First-principles data

[r2SCAN] La2PtGe [P2_1/m, #11]: bulk elastic modulus = 72 GPa
[r2SCAN] Sc2Fe3Ir [R-3m, #166]: bulk elastic modulus = 145 GPa
[r2SCAN+rVV10] HgAlSbTe [R3m]: bulk elastic modulus = 50 GPa
[r2SCAN+rVV10] Cu2ZnSnTe3Se [Cm, #8]: bulk elastic modulus = 57 GPa